Calculated properties

Task: estimate the PET-OMat-S (machine-learned potential) result for Al<sub>3</sub>Zr<sub>5</sub>HfN<sub>3</sub> (#8) (fixed HfZr<sub>5</sub>Ga<sub>3</sub>N<sub>3</sub> cell).
Answer: lowest zone-center optical phonon frequency (negative if imaginary) 69.71 cm^-1

Q: What does PBEsol give for BaNaSF (#129) (under uniaxial strain of +1.2% in the [001] direction)?
A: The lowest zone-center optical phonon frequency (negative if imaginary) is 69.64 cm^-1, the orientationally averaged electronic relative permittivity ε<sub>r</sub>,∞ is 3.808, the polarization-averaged long-wavelength refractive index is 1.951 and the birefringence (n<sub>e</sub> − n<sub>o</sub>) is -0.079.

Task: estimate the PBEsol result for AlB<sub>4</sub>N<sub>5</sub> (#82) (+1.5% biaxial strain parallel to (001)).
Answer: lowest zone-center optical phonon frequency (negative if imaginary) 447.3 cm^-1, average κ<sub>L</sub> at 300 K 154.7 W m-1 K-1, κ<sub>L</sub> (⊥ c, 300 K) 153.4 W m-1 K-1, phonon thermal conductivity along the c-axis at 300 K 157.3 W m-1 K-1 and κ<sub>l</sub>,avg (300 K, no isotope scattering) 167.2 W m-1 K-1

Q: What does r²SCAN give for CuFr<sub>5</sub>O<sub>2</sub>Te (#123) (-3% (110) biaxial strain, out-of-plane dimension fixed)?
A: The lowest zone-center optical phonon frequency (negative if imaginary) is 26.02 cm^-1.

Q: What does MACE-MPA-0 (machine-learned potential) give for Ba2Sr2AsSbBr2 (P2/m)?
A: The lowest zone-center optical phonon frequency (negative if imaginary) is -25.15 cm^-1.

Task: estimate the r²SCAN result for Ru<sub>2</sub>LaSi<sub>2</sub>N (#139) (under uniaxial strain of -3% in the [110] direction).
Answer: lowest zone-center optical phonon frequency (negative if imaginary) 79.29 cm^-1

Task: estimate the SevenNet-l3i5 (machine-learned potential) result for AlNiGe (#216) (+2.4% axial strain along [110] at fixed cross-section).
Answer: lowest zone-center optical phonon frequency (negative if imaginary) 177.1 cm^-1

Q: What does HISS give for AlCoRuZr (#216)?
A: The lowest zone-center optical phonon frequency (negative if imaginary) is 253.6 cm^-1.

Q: What does PBEsol give for Hf2ZrPt (P4/mmm)?
A: The lowest zone-center optical phonon frequency (negative if imaginary) is 92.93 cm^-1, the phonon-induced electrical resistivity parallel to the basal plane at 300 K is 31.71 μΩ·cm, the c-axis resistivity due to electron-phonon scattering at 300 K is 47.17 μΩ·cm and the mean free path of electrons at 300 K is 3.734 nm.

Q: What does PBEsol give for Sn<sub>3</sub>Au<sub>4</sub> (#139)?
A: The lowest zone-center optical phonon frequency (negative if imaginary) is 22.33 cm^-1.

Q: What does MACE-MPA-0 (machine-learned potential) give for InAlPSb (R3m) (+1.2% uniaxial strain along [1-100])?
A: The lowest zone-center optical phonon frequency (negative if imaginary) is 31.95 cm^-1.

Task: estimate the PET-OMat-S (machine-learned potential) result for Ag2SnGeTe4 (Fmm2).
Answer: lowest zone-center optical phonon frequency (negative if imaginary) 28.79 cm^-1

Q: What does PBEsol give for NaLi2YSb2 (P-3m1)?
A: The lowest zone-center optical phonon frequency (negative if imaginary) is 96.65 cm^-1.

Q: What does HSE06 give for Au<sub>5</sub>Ta (#12) (+3% biaxial strain parallel to (001))?
A: The lowest zone-center optical phonon frequency (negative if imaginary) is 39.79 cm^-1.

Task: estimate the PBEsol result for SnGa<sub>2</sub>Zn<sub>2</sub> (#164).
Answer: lowest zone-center optical phonon frequency (negative if imaginary) 64.62 cm^-1

Q: What does PET-OMat-S (machine-learned potential) give for TiBC (#194)?
A: The lowest zone-center optical phonon frequency (negative if imaginary) is 164.8 cm^-1.

Q: What does HSE06 give for AgZr2Sn (I4/mmm)?
A: The lowest zone-center optical phonon frequency (negative if imaginary) is 105.9 cm^-1.

Task: estimate the PBEsol result for Zn<sub>4</sub>Cd<sub>2</sub>MgO<sub>7</sub> (#8) (-0.5% biaxial strain parallel to (001)).
Answer: lowest zone-center optical phonon frequency (negative if imaginary) 66.61 cm^-1

Task: estimate the PBEsol result for reidite (zirconium silicate) (#88) (+2.4% biaxial strain parallel to (001)).
Answer: lowest zone-center optical phonon frequency (negative if imaginary) 192.6 cm^-1

Q: What does PBEsol give for VBaN<sub>3</sub> (#63)?
A: The lowest zone-center optical phonon frequency (negative if imaginary) is -375.8 cm^-1.

Task: estimate the HSE06 result for Al<sub>4</sub>AgMg (#12).
Answer: lowest zone-center optical phonon frequency (negative if imaginary) 78.17 cm^-1

Q: What does r²SCAN give for GaIn<sub>5</sub>S<sub>8</sub> (#82)?
A: The lowest zone-center optical phonon frequency (negative if imaginary) is 25.09 cm^-1.

Task: estimate the PBEsol result for Ge5SSe3Te (R3m) (at 3 GPa).
Answer: lowest zone-center optical phonon frequency (negative if imaginary) 47.49 cm^-1

Q: What does MACE-MPA-0 (machine-learned potential) give for hexagonal Mn3Ge (P63/mmc)?
A: The lowest zone-center optical phonon frequency (negative if imaginary) is 80.60 cm^-1.

Task: estimate the optB88-vdW result for cadmium germanium phosphide chalcopyrite (-1.5% axial strain along [001] at fixed cross-section).
Answer: lowest zone-center optical phonon frequency (negative if imaginary) 58.35 cm^-1

Task: estimate the r²SCAN result for TiCu<sub>4</sub>Te<sub>4</sub> (#121).
Answer: lowest zone-center optical phonon frequency (negative if imaginary) 63.62 cm^-1, orientationally averaged electronic relative permittivity ε<sub>r</sub>,∞ 11.86 and polarization-averaged long-wavelength refractive index 3.444

Q: What does PBEsol give for Co<sub>3</sub>Ni<sub>2</sub>Cu (#123) (fixed PtNi<sub>2</sub>Co<sub>3</sub> cell)?
A: The lowest zone-center optical phonon frequency (negative if imaginary) is 104.7 cm^-1.

Q: What does r²SCAN give for In2Al2PAs3 (P3m1) (-2.4% biaxial strain in the (10-10) plane)?
A: The lowest zone-center optical phonon frequency (negative if imaginary) is 40.21 cm^-1.

Q: What does r²SCAN give for FeLiF<sub>6</sub> (#148) (fixed LiOsF<sub>6</sub> cell)?
A: The lowest zone-center optical phonon frequency (negative if imaginary) is 75.08 cm^-1.

Q: What does MACE-MPA-0 (machine-learned potential) give for ScO2 (P-1)?
A: The lowest zone-center optical phonon frequency (negative if imaginary) is 101.0 cm^-1.

Task: estimate the PBEsol result for tetragonal Fe2B (I4/mcm) (at 8 GPa).
Answer: lowest zone-center optical phonon frequency (negative if imaginary) 195.0 cm^-1

Q: What does SevenNet-0 (machine-learned potential) give for WMoHfC<sub>2</sub> (#160)?
A: The lowest zone-center optical phonon frequency (negative if imaginary) is 78.00 cm^-1.